{"formula": "SnW2MoS8", "sg": "Pmm2", "case": "Sb substituting for W (site 1 of 2), 1 in 4", "xc": "HSE06+D3(BJ)", "substitutional energy [eV]": 4.24}
{"formula": "tetragonal Al4ZnNi2Ti", "sg": "I4/mmm", "case": "Mo at the Ti position (MoTi), 1 out of 4", "xc": "PET-MAD-S 1.6 (machine-learned potential)", "substitutional energy [eV]": 0.48}
{"formula": "rhombohedral WYN3", "sg": "R3c", "case": "P at the N position (PN), 1 out of 24", "xc": "r2SCAN50", "computed max. energy gap near E_F [eV]": 4.380, "computed gap between the highest occupied and lowest unoccupied levels [eV]": 4.380}
{"formula": "FeBi2F8", "sg": "C2/m", "case": "neutral F vacancy (2-fold site), 33-atom cell", "xc": "DFT-HSE06", "computed gap between the highest occupied and lowest unoccupied levels [eV]": 1.295, "cell spin magnetic moment [Bohr magnetons]": 11, "largest single-site spin moment (m_max) [Bohr magnetons]": 3.561}